First-principles data

| compound | symmetry | functional | r2SCAN gap without the coupling [eV] | lab value |
|---|---|---|---|---|
| Li2CeCu2S4 | C2/m | DFT-r2SCAN | 0.44 | - |
| K2UAs2O9 | Pmmn | DFT-r2SCAN | 2.83 | - |
| ZrGeTeSe3 | Cmc21 | DFT-r2SCAN | 0.58 | - |
| MgBe2P2 | P-3m1 | DFT-r2SCAN | 1.07 | - |
| Ba2PbUS6 | C2/m | DFT-r2SCAN | 0.77 | - |
| NaCaCl3 | R-3 | DFT-r2SCAN | 6.37 | - |
| P-phase NaNbO3 | Pbcm | DFT-r2SCAN | 2.91 | band gap 3.4 eV (approximate typical value) |
| KCa2YBr8 | P2/m | DFT-r2SCAN | 4.41 | - |